Computed values

Formula  Symmetry  Functional  Remark  Energy relative to the composition-weighted average of Ca2SF2 and Ca2SeF2 in their P-3m1 forms [meV/atom]
Ca4SeSF4  C2/m, #12  LDA  doubtful: it includes the strain energy of another functional's geometry  4.127